Computed values

A neutral vacant germanium site (site 1 of 3) in trigonal GeSi3 (P3m1, trigonal) (Si-rich limit, 48-atom supercell) was studied in AM05 (remark: doubtful: it includes the strain energy of another functional's geometry), where its formation energy equals 3.34 eV. rhombohedral In4AlSb5 (R3m, rhombohedral) was studied in vdW-DF2 (remark: doubtful: it includes the strain energy of another functional's geometry), where its formation energy per atom equals -0.06 eV atom⁻¹. Within HSE06, a neutral vacant antimony site in brizziite (NaSbO3) (supercell size: 40 atoms) is found to have a calculated largest eigenvalue gap in the neighborhood of the Fermi level of 1.283 eV, a calculated electronic gap between occupied and empty levels of 1.262 eV, a net μ_spin per cell of 5 Bohr magnetons and a largest local spin magnetic moment μ_spin of 0.678 Bohr magnetons. As measured, undoped NaSbO3 (ilmenite, R-3) has a band gap of 3.6 eV. BaSrCl4 (P4/mmm) was studied in WC (remark: doubtful: it includes the strain energy of another functional's geometry), where its excess enthalpy over a mechanical mixture of Fm-3m SrCl2 and Fm-3m BaCl2 equals 7.753 meV per atom. hexagonal FeRh2Ni (P-6m2, hexagonal) was studied in PBEsol (remark: doubtful), where its formation energy per atom equals 0.09 eV atom⁻¹. rhombohedral MgZnSn2O6 (R3, rhombohedral) was studied in PBE, where its transverse sound velocity vt of the polycrystalline aggregate equals 3.270 km/s and its Debye temperature (elastic) equals 478.1 K. Within r²SCAN, a sheet of 2H-TaS2 (P63/mmc) (5 layers) is found to have a density of states N(E) averaged over approximately EF ± 0.2 eV of 0.722 states/eV per atom. Within HSE06@PBE, monoclinic Zn2SnSiN4 (Pc, monoclinic) is found to have a calculated bandgap energy of 2.91 eV. The (100) surface of GaAlP2 (P-4m2) (17.5 Å film) was studied in PBEsol, where its ionisation energy equals 5.45 eV. The (11-20) surface of trigonal InBNP (P3m1, trigonal) (thickness t = 5.1 Å) was studied in r²SCAN, where its ionisation energy equals 5.10 eV. Within PBE0@PBE, an ultrathin sheet of orthorhombic WMoS4 (Pmma, orthorhombic) (1 ML) is found to have an electron affinity χ of 3.32 eV. Within PBEsol, a copper atom occupying a zirconium lattice site in cubic ZrHg3 (Pm-3m, cubic) (sublattice concentration 1/8) is found to have a lattice constant a of 4.357 Å, a mean dopant-site bond length (CN = 12) of 3.050 Å and a relative change in mean atomic volume of -0.829 %. rhombohedral MgZnSnGeO6 (R3, rhombohedral) was studied in PBE+D3(BJ) (remark: doubtful: it includes the strain energy of another functional's geometry), where its formation energy per atom equals -1.89 eV atom⁻¹. The (100) surface of tetragonal LaSi2NbO8 (I-4m2, tetragonal) (thickness t = 3.4 Å) was studied in HSE06@PBE, where its ionisation energy equals 7.94 eV. The (010) surface of monoclinic BaPSe3 (P21/c, monoclinic) (thickness t = 12.2 Å) was studied in PBE+D3, where its WF equals 4.31 eV. Within PBEsol, the (110) surface of CuGaAl (F-43m) (8.1 Å film) is found to have an average nearest-neighbour interatomic distance of 2.492 Å, a film thickness (nucleus to nucleus) of 6.313 Å and a min. internuclear distance of 2.478 Å. hexagonal WN (P63/mmc, hexagonal) was studied in MACE-MPA-0 (machine-learned potential), where its formation energy per atom equals -0.22 eV atom⁻¹. Experimentally, WN (δ, WC-type, P-6m2) has a formation enthalpy of -24.5 kJ/mol (298 K). A neutral Te interstitial in KLiTe (P4/nmm) (under +1.5% of biaxial strain in the (001) plane, 24-atom cell) was studied in PBEsol, where its maximum host-atom displacement equals 1.121 Å. Within PW91, a niobium atom occupying a hafnium lattice site (site 2 of 2) in orthorhombic Hf3TiC4 (Cmmm, orthorhombic) (dopant: Nb, 16.7%) is found to have a density of states N(E) averaged over approximately EF ± 0.4 eV of 0.186 states/eV per atom. The (001) surface of Ruddlesden-Popper Ba2PbO4 (thickness t = 13.3 Å) was studied in PBEsol, where its ionisation energy equals 4.08 eV. Within r²SCAN, hexagonal La3VO6 (P-62m, hexagonal) is found to have a volume of 20.1 Å^3/atom. Within LDA, a hafnium atom occupying an yttrium lattice site (site 2 of 2) in monoclinic Y2TaNbO8 (C2, monoclinic) (sublattice concentration 1/4) (remark: doubtful: it includes the strain energy of another functional's geometry) is found to have a substitutional energy of 1.89 eV. The (100) surface of La4N2S3 (Pnnm) (6.8 Å film) was studied in r2SCAN+D3(BJ), where its electron affinity χ equals 3.09 eV. The (10-11) surface of AlB2-type NbB2 (thickness t = 4.2 Å) was studied in PBEsol, where its WF equals 4.60 eV. Measurements on NbB2 (P6/mmm) find a work function of 3.65 eV (probably effective work function, thermionic emission).